First-principles data

DFT (LDA) run on rutile VO2 in P42/mnm finished: density of states within about 0.2 eV of the Fermi level = 0.619 states/eV per atom, spin polarisation near the Fermi level = 44.98 %, largest spin moment on one atom = 0.799 μB
PET-MAD-S 1.6 (machine-learned potential) run on Zr3CN2 in P-3m1 finished: shear modulus (Hill average) = 148.3 GPa, Young's modulus (Hill average) = 361.9 GPa, elastic constant C11 = 407.5 GPa, elastic constant C12 = 111.6 GPa, elastic constant C13 = 131.1 GPa, elastic constant C33 = 376.0 GPa
DFT-PBE run on Y4ScInN6 in Cm finished: hole mass (harmonic mean over directions) = 0.578 m_e, energy of mixing from Sc5InN6 and Y5InN6 in the C2/m structure = 24.53 meV/atom
DFT (LDA) run on (110)-oriented zinc-blende AlP surface, film 5.8 angstroms in thickness (remark: doubtful: it includes the strain energy of another functional's geometry) finished: surface energy = 1.14 J/m2